{"compound": "Hg6S5Se", "space_group": "P-4m2", "method": "Stillinger-Weber (force field)", "compression modulus [GPa]": 65}
{"compound": "InGa2As3", "space_group": "I-4m2", "system": "+2.4% biaxial strain in the (001) plane", "method": "PBE+D3(BJ)", "atomic volume [Å^3/atom]": 25.7}